First-principles data

Li₄FeW₂SbO₁₂ (P1)
functional: r²SCAN+U
V/N: 10.1 Å³/atom